DFT results

We ran r2SCAN on Ba3Ag3AuIn2 (Cm) and found that its mean interatomic distance between gold and its 4 nearest neighbouring atoms is 3.032 Å and its mean interatomic distance between silver and its 4 nearest neighbouring atoms is 3.009 Å.